Simulation summary

Task: estimate the DFT (LDA) result for Mg5STe4 in R3m.
Answer: energy of formation -0.93 eV per atom

When O2Ti (anatase, I41/amd) is measured, the hole mass is 0.8 m_e (298 K).
Task: estimate the DFT-PBE result for O2Ti in P42/nmc (remark: doubtful).
Answer: hole mass (harmonic mean over directions) 1.259 m_e

Task: estimate the SCAN result for Na2O2Pb in C2/c (on the lattice of Ag2PbO2).
Answer: hole mass (harmonic mean over directions) 1.474 m_e

Q: What does PET-OMat-S (machine-learned potential) give for TlAlSSe in P4/mmm?
A: The bulk modulus is 50 GPa.

Task: estimate the CHGNet 0.3.0 (machine-learned potential) result for Ge2IrNi3Si2 in I4mm (-1% uniaxial strain along [110]).
Answer: volume 13.1 Å³ per atom

Q: What does DFT-PBEsol give for MoSe2 in Pa-3 (on the lattice of RuSe2)?
A: The mean distance to the nearest neighbour is 2.446 Å and the mean distance from the Mo site to its 6 nearest neighbours is 2.446 Å.

Task: estimate the DFT-PBEsol result for GeSi3C3Sn in R3m (+1% uniaxial strain along [1-100]).
Answer: mean transverse strain -0.193 %

Q: What does DFT-HSE06 give for an isolated sheet of Br6Cu2Re?
A: The theoretical band gap is 1.93 eV.

As measured, Cu (Fm-3m) has a C44 of 75 GPa (cubic, single crystal, 298 K).
Task: estimate the optB86b-vdW result for Cu in Fm-3m.
Answer: elastic constant C44 83.25 GPa

Task: estimate the PBE+U result for CaO7Sr2V2 in I4/mmm.
Answer: energy of formation -2.96 eV per atom

Task: estimate the DFT-r2SCAN result for an isolated sheet of SbScSeTe2 (remark: doubtful).
Answer: ionization potential 5.96 eV

Task: estimate the GFN1-xTB (tight binding) result for MoNbSe4 in Cm.
Answer: density of states within about 0.2 eV of the Fermi level 0.715 states/eV per atom

Task: estimate the SevenNet-0 (machine-learned potential) result for Au3Bi2 in P-3m1.
Answer: elastic constant C11 79.04 GPa, elastic constant C12 82.38 GPa, elastic constant C13 65.65 GPa, elastic constant C33 80.64 GPa and elastic constant C44 5.56 GPa

When NNb (phase not stated) is measured, the density is 8.4 g/cm³ (298 K).
Q: What does DFT-r2SCAN give for NNb in P63mc?
A: The lattice constant a is 3.175 Å, the lattice constant c is 6.011 Å, the density is 6.766 g/cm³ and the mean distance to the nearest neighbour is 1.972 Å.

Task: estimate the DFT-PBEsol result for Ag2W3 in Fmmm (+2.4% biaxial strain in the (100) plane, other dimensions held).
Answer: density of states within about 0.2 eV of the Fermi level 0.566 states/eV per atom, energy relative to the unstrained cell 22.74 meV/atom and mean in-plane stress, positive in tension 9.001 GPa

Q: What does HSE06@PBE give for Pb2ZrSnO6 in P4mm (at 7.5 GPa)?
A: The theoretical band gap is 3.50 eV.